PET-OMat-S (machine-learned potential) predicts that the strontium nickel fluoride SrNi2F6 (space group P-31m) has an elastic stiffness coefficient c44 of 38.97 GPa, a ν (Hill average) of 0.322, a longitudinal sound speed in the polycrystalline material of 5.141 km s⁻¹, a polycrystalline transverse sound velocity of 2.634 km s⁻¹ and a Debye temperature from elastic wave velocities of 362.2 K.
PET-MAD-S 1.6+D3(BJ) (machine-learned potential) predicts that Mg2CdZn2S5 (space group I-4m2) has an elastic stiffness coefficient c44 of 32.48 GPa, a ν (Hill average) of 0.344, a longitudinal sound speed in the polycrystalline material of 5.327 km s⁻¹, a polycrystalline transverse sound velocity of 2.598 km s⁻¹ and a Debye temperature from elastic wave velocities of 312.4 K.
MACE-MPA-0 (machine-learned potential) gives Ga4Bi2AsSb (space group P3m1) an elastic stiffness coefficient c44 of 17.55 GPa, a ν (Hill average) of 0.315, a longitudinal sound speed in the polycrystalline material of 3.380 km s⁻¹, a polycrystalline transverse sound velocity of 1.756 km s⁻¹ and a Debye temperature from elastic wave velocities of 188.6 K.
MACE-MPA-0 (machine-learned potential) gives the copper aluminum telluride CuAlTe2 (space group R3m) an elastic stiffness coefficient c44 of 14.46 GPa, a ν (Hill average) of 0.332, a longitudinal sound speed in the polycrystalline material of 3.726 km s⁻¹, a polycrystalline transverse sound velocity of 1.870 km s⁻¹ and a Debye temperature from elastic wave velocities of 205.1 K. Measurements on CuAlTe2 (chalcopyrite, I-42d) find a Debye temperature of 303 K.
SevenNet-l3i5 (machine-learned potential) gives BKS4Si (space group I-4) an elastic stiffness coefficient c44 of 0.70 GPa and a ν (Hill average) of 0.426.
MACE-MPA-0 (machine-learned potential) gives intermetallic WRh2Cu (space group I4/mmm) an elastic stiffness coefficient c44 of 127.0 GPa, a ν (Hill average) of 0.328, a longitudinal sound speed in the polycrystalline material of 5.454 km s⁻¹, a polycrystalline transverse sound velocity of 2.760 km s⁻¹ and a Debye temperature from elastic wave velocities of 382.6 K.
HSE06 predicts that PtGe2 (space group Fm-3m) has an elastic stiffness coefficient c44 of 13.91 GPa, a ν (Hill average) of 0.443, a longitudinal sound speed in the polycrystalline material of 3.829 km s⁻¹, a polycrystalline transverse sound velocity of 1.230 km s⁻¹ and a Debye temperature from elastic wave velocities of 159.0 K.
MACE-MPA-0 (machine-learned potential) predicts that the magnesium ruthenium arsenide MgRuAs (space group P-62m) has an elastic stiffness coefficient c44 of 38.00 GPa, a ν (Hill average) of 0.343, a longitudinal sound speed in the polycrystalline material of 5.289 km s⁻¹, a polycrystalline transverse sound velocity of 2.587 km s⁻¹ and a Debye temperature from elastic wave velocities of 344.1 K.
MACE-MPA-0 (machine-learned potential) gives V3Mo3Sn2 (space group R32) an elastic stiffness coefficient c44 of 105.6 GPa, a ν (Hill average) of 0.297, a longitudinal sound speed in the polycrystalline material of 5.676 km s⁻¹, a polycrystalline transverse sound velocity of 3.047 km s⁻¹ and a Debye temperature from elastic wave velocities of 402.0 K.
PET-MAD-S 1.6 (machine-learned potential) gives intermetallic Hf4RhAg (space group P4/mmm) an elastic stiffness coefficient c44 of 76.38 GPa, a ν (Hill average) of 0.318, a longitudinal sound speed in the polycrystalline material of 3.781 km s⁻¹, a polycrystalline transverse sound velocity of 1.955 km s⁻¹ and a Debye temperature from elastic wave velocities of 241.7 K.
PET-OMat-S (machine-learned potential) predicts that intermetallic La2RhPd (space group P4/mmm) has an elastic stiffness coefficient c44 of 5.84 GPa, a ν (Hill average) of 0.423, a longitudinal sound speed in the polycrystalline material of 3.266 km s⁻¹, a polycrystalline transverse sound velocity of 1.192 km s⁻¹ and a Debye temperature from elastic wave velocities of 139.7 K.
vdW-DF predicts that the strontium zinc oxide SrZnO2 (space group R-3m) has an elastic stiffness coefficient c44 of -3.41 GPa.
GGA-PBEsol predicts that the strontium palladium telluride SrPdTe (space group I41md) has an elastic stiffness coefficient c44 of 18.33 GPa, a ν (Hill average) of 0.338, a longitudinal sound speed in the polycrystalline material of 3.735 km s⁻¹, a polycrystalline transverse sound velocity of 1.849 km s⁻¹ and a Debye temperature from elastic wave velocities of 207.6 K.
EAM (force field) gives intermetallic TiTaW2Mo4 (space group P4/mmm) an elastic stiffness coefficient c44 of 113.7 GPa, a ν (Hill average) of 0.312, a longitudinal sound speed in the polycrystalline material of 5.631 km s⁻¹, a polycrystalline transverse sound velocity of 2.945 km s⁻¹ and a Debye temperature from elastic wave velocities of 387.3 K.
GGA-PBEsol gives intermetallic TiPtPd2 (space group P4/mmm) an elastic stiffness coefficient c44 of 137.4 GPa, a ν (Hill average) of 0.287, a longitudinal sound speed in the polycrystalline material of 5.406 km s⁻¹, a polycrystalline transverse sound velocity of 2.957 km s⁻¹ and a Debye temperature from elastic wave velocities of 402.1 K.
MACE-MPA-0 (machine-learned potential) gives BaLaCuSe4 (space group I4mm) an elastic stiffness coefficient c44 of 23.42 GPa, a ν (Hill average) of 0.337, a longitudinal sound speed in the polycrystalline material of 3.736 km s⁻¹, a polycrystalline transverse sound velocity of 1.855 km s⁻¹ and a Debye temperature from elastic wave velocities of 210.3 K.